Computed values

Compound, Case, Functional, d(O–H) of the most positively charged hydrogen [Å], Zero-point vibrational energy (ZPVE) [kJ/mol], Coordination number of Zn
aqueous species Zn(C2O4)2(H2O)²⁻, "trigonal bipyramidal, singlet, ligand bound by 4 carboxyl O; ligand, in any protonation state: oxalate", B3LYP-D4/C-PCM with no outer waters, 0.972, 199.3, 5